First-principles data

compound	space group	system	theory	remark	result
(100)-oriented Y3Cu4Ge4 surface	Immm, no. 71	top layer Y3Cu4Ge4, then Y3Cu4Ge4	DFT-r2SCAN	-	outer atoms move out from slab middle (Y) -0.03 Å; outer atoms move out from slab middle (Ge) 0.10 Å; outer atoms move out from slab middle (Cu) -0.18 Å
Sr2MgSb2	Cmc21, no. 36	O_Sb defect, Wyckoff 4a (0, 0.17, 0.74), at the chemical potential limit that most favors the defect	r2SCAN+rVV10 with HSE06 band edges	-	formation energy with Fermi level at valence band top (charge +1) 1.45 eV; formation energy with Fermi level at valence band top (charge 0) 2.43 eV; formation energy with Fermi level at valence band top (charge -1) 3.72 eV; formation energy with Fermi level at valence band top (charge -2) 5.18 eV; formation energy with Fermi level at valence band top (charge -3) 7.10 eV
(001)-oriented ThCr2Si2-type SrCo2P2 surface	-	top layer half a layer of Sr, then P	DFT-r2SCAN	-	tensile surface stress averaged over directions 1.2 N/m
zircon-type HfSiO4	I41/amd, no. 141	nitrogen diffusing interstitially, q=-3	DFT-HSE06	-	migration barrier (along [0 1 0]) 1.66 eV
(101)-oriented LaMoAsO surface	P4/nmm, no. 129	top layer La, then MoO	DFT-r2SCAN	-	surface energy 1.35 J/m2
(10-1)-oriented (NH4)2PaF7 surface	P21/c, no. 14	top layer F, then F, from the bulk band edges	DFT-HSE06	-	ionization energy 10.40 eV
Cu9In4	P-43m	dilute Al solute	DFT-r2SCAN	it replaces In; with a chemical potential of -0.12 eV for the replaced atom	heat of solution from its element -0.71 eV
In3GaSb4	P-43m, no. 215	V_In[0] defect, In-rich growth conditions	r2SCAN+rVV10	-	defect formation energy 2.29 eV
orthorhombic AgInS2	-	electron trapped by its own lattice distortion	DFT-r2SCAN	no self-trapped carrier was found	trapping energy 0.00 eV
(10-10)-oriented beta-Pt2Si surface	-	top layer Pt, then Si	DFT-r2SCAN	-	surface energy 1.62 J/m2
chalcopyrite AgGaSe2	-	V_Ag defect, at the allowed chemical potentials that minimize its formation energy	r2SCAN with HSE06 band edges	-	formation energy with Fermi level in mid gap 0.02 eV
(100)-oriented Y2P4O13 surface	C2221, no. 20	top layer half a layer of O, then 2 O (out of PO2), half a layer of Y2P2O4, P (out of PO2), half a layer of O and O, from the bulk band edges	DFT-HSE06	-	ionization energy 9.43 eV
Ba3SrSb2O9	P-1, no. 2	V_O defect, 2i position, fractional coordinates 0.05, 0.56, 0.23	DD-RSH-CAM	further charges may be stable	transition level above valence band (+2/0) 4.25 eV; transition level below conduction band (+2/0) 2.60 eV
RbBa2(N3)5	P2/c	(10-2) surface, ending in N over RbN, from the bulk band edges	DFT-HSE06	-	electron affinity 1.23 eV
Ni(C2H8N2)(C2O4)	C2/m, no. 12	-	r2SCAN+rVV10	-	layer spacing in the crystal 4.12 Å; shortest contact between layers 2.27 Å
La2O2Te	I4/mmm	interstitial H	DFT-HSE06	-	transition level above valence band (+1/-1) 1.09 eV; transition level below conduction band (+1/-1) 1.69 eV
Fe2O(BO3) warwickite	P21/c, no. 14	-	r2SCAN+U	-	net moment 0.00 μB/atom
CaBe2Ge2-type UCo2P2	-	-	DFT-r2SCAN	-	volume 13.9 Å³/atom
Ag0.733Cu0.267GaO2	R-3m	random alloy	DFT-HSE06	-	calculated band gap with spin-orbit coupling 2.03 eV; least direct gap at the points calculated 4.31 eV; calculated gap bowing 0.54 eV
(101)-oriented Cu2BeSiSe4 surface	I-42m, no. 121	top layer half a layer of Be, then Se, from the bulk band edges	DFT-r2SCAN	-	electron affinity 4.28 eV
(01-12)-oriented Sc4IrCu2Al surface	R-3m, no. 166	top layer Cu, then Sc	DFT-r2SCAN	-	work function 3.05 eV
(11-20)-oriented Co2Sn3Te3 surface	R-3, no. 148	top layer 2 Sn, then 2 Te, from the bulk band edges	DFT-r2SCAN	-	ionization energy 4.82 eV
WTe2	Pmn21, no. 31	-	r2SCAN+rVV10	-	layer thickness between outermost nuclei 4.15 Å; layer spacing in the crystal 7.19 Å; shortest contact between layers 4.06 Å
LuHI2	P63/mmc, no. 194	-	DFT-HSE06	-	calculated layer band gap 4.29 eV